First-principles data

With r2SCAN+rVV10, we obtain for Cd$_2$Zn$_2$TeSe$_3$ [C2] a Te 5p orbital occupancy per atom of 5.1, a centroid of the occupied Te 5p PDOS (E$_{VBM}$ = 0) of -1.91 eV, a Se 4p orbital occupancy per atom of 5.2 and a centroid of the occupied Se 4p PDOS (E$_{VBM}$ = 0) of -2.44 eV. With r2SCAN+rVV10, we obtain for BaPd$_3$Bi [Imma] a Bi 6p orbital occupancy per atom of 3.7 and a mean energy of the filled bismuth 6p states measured from the Fermi level of -3.19 eV.